DFT results

Formula  Space group  Case  Theory  Electron drift mobility in the PV cell [cm2/V·s]  μ_p in the cell [cm2/V·s]
orthorhombic CuRbS  No. 63  light: 450, lifetime: 1, gap: HSE06, bands: semilocal  AMSET (on r2SCAN's bands)  23.0  7.6
tetragonal InZn2AgSe4  No. 121  light: sun, lifetime: 1, gap: HSE06, bands: hse06  AMSET (on HSE06's bands)  544.0  47.0
tetragonal AlZn2AgTe4  No. 121  light: 638, lifetime: 1, gap: HSE06, bands: semilocal  AMSET (on r2SCAN's bands)  601.6  80.4
CdZn3Si4As8  P-4  light: 638, lifetime: 1, gap: HSE06, bands: semilocal  AMSET (on r2SCAN's bands)  829.2  411.5
tetragonal Ga2ZnSiAs4  No. 121  light: sun, lifetime: 1, gap: HSE06, bands: semilocal  AMSET (on r2SCAN's bands)  1566.4  313.0
monoclinic ordered ZnSe0.875S0.125  No. 5  -  AMSET (on r2SCAN's bands)  441.4  41.0
chalcopyrite AlCuSe2  No. 122  light: 450, lifetime: 1, gap: HSE06, bands: semilocal  AMSET (on r2SCAN's bands)  850.7  65.8
MgCd2TeSe2  I-4m2  light: lamp, lifetime: 1, gap: HSE06, bands: semilocal  AMSET (on r2SCAN's bands)  303.4  49.7